Simulation summary

vdW-DF predicts that a film with its surfaces parallel to the (111) planes of cobalt (about 10 Å thick, with Pt for the outermost Co) has a net magnetic moment of 1.08 μB per atom.
r²SCAN predicts that a (010) slab of CGe3Si2 (space group Cm, #8) (3.6 Å film) has an ionization potential of 5.11 eV.
PBE predicts that alpha-lithium aluminate has a bulk modulus of 141 GPa.
rev-vdW-DF2 gives a neutral Ni-on-P antisite defect in NiO3P (space group C2/m, #12) (30-atom cell) (remark: not the ground state; doubtful: the moment doesn't fit the electron count, so bands are partly filled on this k-mesh) a net spin moment of the cell of 11.66 μB and a largest spin moment on one atom of 1.417 μB.